DFT results

Crystal  Space group  Case  Functional  Remark  Result
Rb₃CrO₆H₆  R3̄c  (101̄4) surface plane, outermost layer H, subsurface Rb₀.₅OH₂ (out of RbO₂H₂), Rb₀.₅O (out of RbO₂H₂), O and RbCr  r2SCAN+U  -  energy of occupied surface states above the valence band maximum 0.27 eV; empty surface state depth below EC 0.38 eV; tensile surface stress τ averaged over in-plane directions 0.0 N/m
ordered Sb₂Se₀.₇₅S₂.₂₅  P1̄  (011̄) surface plane, outermost layer 2 S, subsurface Se  r2SCAN+rVV10  -  energy of occupied surface states above the valence band maximum 0.12 eV; tensile surface stress τ averaged over in-plane directions 0.2 N/m
Fe₄CaBaO₈  P3̄1m  (0001) surface plane, outermost layer a half layer of BaO₂, subsurface 2 Fe  r2SCAN+U  -  energy of occupied surface states above the valence band maximum 1.02 eV; empty surface state depth below EC 1.28 eV; tensile surface stress τ averaged over in-plane directions 1.0 N/m
C10H8N14Zn  P-1  (010) surface, ending in N (out of 3 N) over N (out of HN2), half a plane of H, HN (out of HN2), 2 N (out of 3 N) and H  r2SCAN+rVV10  -  energy of occupied surface states above the valence band maximum 0.18 eV; tensile surface stress τ averaged over in-plane directions 0.1 N/m
Al₄ZnO₇  C2/c  (201) surface plane, outermost layer Al, subsurface O, Al and 2 O  r2SCAN meta-GGA  -  energy of occupied surface states above the valence band maximum 0.13 eV; empty surface state depth below EC 0.39 eV; tensile surface stress τ averaged over in-plane directions 2.3 N/m
GdSO₅H  P2₁/c  (101̄) surface plane, outermost layer O (out of O₄H₂), subsurface O (out of GdO), S, O, Gd (out of GdO), O, O₃H₂ (out of O₄H₂) and O  r2SCAN meta-GGA  -  energy of occupied surface states above the valence band maximum 0.77 eV; tensile surface stress τ averaged over in-plane directions 0.8 N/m
alumina (Al₂O₃)  Pna2₁  (010) surface plane, outermost layer O, subsurface a half layer of O and Al  r2SCAN meta-GGA  -  energy of occupied surface states above the valence band maximum 1.07 eV; empty surface state depth below EC 1.42 eV; tensile surface stress τ averaged over in-plane directions 1.6 N/m
GdCsS₂  R3̄m  (101̄4) surface plane, outermost layer S, subsurface CsGd  r2SCAN+rVV10  -  energy of occupied surface states above the valence band maximum 0.11 eV; tensile surface stress τ averaged over in-plane directions 0.5 N/m
Sr₂MgB₂O₆  C2/m  (112̄) surface plane, outermost layer 2 O, subsurface Sr  r2SCAN meta-GGA  -  energy of occupied surface states above the valence band maximum 0.41 eV; empty surface state depth below EC 0.75 eV; tensile surface stress τ averaged over in-plane directions 0.4 N/m
CuTb₂KS₄  Cmcm  (001) surface plane, outermost layer a half layer of KCuS, subsurface S  r2SCAN meta-GGA  4f levels left out  energy of occupied surface states above the valence band maximum 0.47 eV; tensile surface stress τ averaged over in-plane directions 0.1 N/m
Pd₂MnZn₂O₈  C2/m  (310) surface plane, outermost layer O, subsurface O  r2SCAN meta-GGA  -  energy of occupied surface states above the valence band maximum 0.67 eV; empty surface state depth below EC 0.16 eV; tensile surface stress τ averaged over in-plane directions 0.2 N/m
R-niobium pentoxide  -  (100) surface plane, outermost layer O, subsurface NbO  r2SCAN meta-GGA  -  energy of occupied surface states above the valence band maximum 1.13 eV; tensile surface stress τ averaged over in-plane directions 4.1 N/m
LiGaAs2O7  C2  (001) surface, ending in half a plane of LiGa over O  r2SCAN meta-GGA  -  energy of occupied surface states above the valence band maximum 0.82 eV; tensile surface stress τ averaged over in-plane directions -1.6 N/m
calcium-ferrite-type CaGa₂O₄  -  (001) surface plane, outermost layer O, subsurface O and 2 Ga  r2SCAN meta-GGA  -  energy of occupied surface states above the valence band maximum 0.61 eV; empty surface state depth below EC 0.86 eV; tensile surface stress τ averaged over in-plane directions 2.8 N/m
LaBN2  P-1  (1-10) surface, ending in N over B2N  r2SCAN meta-GGA  -  energy of occupied surface states above the valence band maximum 0.41 eV; empty surface state depth below EC 0.24 eV; tensile surface stress τ averaged over in-plane directions 0.8 N/m
orthorhombic magnesium germanium nitride  -  (100) surface plane, outermost layer N, subsurface MgGeN  r2SCAN meta-GGA  -  energy of occupied surface states above the valence band maximum 0.85 eV; empty surface state depth below EC 0.68 eV; tensile surface stress τ averaged over in-plane directions -0.8 N/m
ammonium metaarsenite (NH₄AsO₂)  P2₁/c  (101̄) surface plane, outermost layer HAs, subsurface HO₂  r2SCAN+rVV10  -  energy of occupied surface states above the valence band maximum 0.27 eV; tensile surface stress τ averaged over in-plane directions 0.2 N/m
tavorite iron fluorosulfate  C2/c  (101̄) surface plane, outermost layer O, subsurface FeSO₂F  r2SCAN+U  -  energy of occupied surface states above the valence band maximum 0.52 eV; tensile surface stress τ averaged over in-plane directions 0.7 N/m
calcite-type iron borate  -  (101̄1) surface plane, outermost layer a half layer of Fe, subsurface O  r2SCAN+U  -  energy of occupied surface states above the valence band maximum 0.48 eV; tensile surface stress τ averaged over in-plane directions -0.4 N/m
RhLaS₃  Pnma  (101) surface plane, outermost layer S, subsurface La  r2SCAN meta-GGA  -  energy of occupied surface states above the valence band maximum 0.32 eV; tensile surface stress τ averaged over in-plane directions 1.6 N/m
AgGeTaO5  C2/c  (001) surface, ending in half a plane of AgGeO over O  r2SCAN meta-GGA  -  energy of occupied surface states above the valence band maximum 0.25 eV; tensile surface stress τ averaged over in-plane directions 0.0 N/m
FeVO₄·H₂O  P1̄  (001) surface plane, outermost layer O, subsurface O and FeH₂  r2SCAN+U  -  energy of occupied surface states above the valence band maximum 0.11 eV; tensile surface stress τ averaged over in-plane directions 1.2 N/m
VAgTeO₅  P2₁/c  (011) surface plane, outermost layer AgO, subsurface Te and O  r2SCAN meta-GGA  -  energy of occupied surface states above the valence band maximum 0.20 eV; tensile surface stress τ averaged over in-plane directions 0.1 N/m
Al2S3  R-3c  (10-11) surface, ending in S over Al, S and Al  r2SCAN meta-GGA  -  energy of occupied surface states above the valence band maximum 0.56 eV; tensile surface stress τ averaged over in-plane directions 1.3 N/m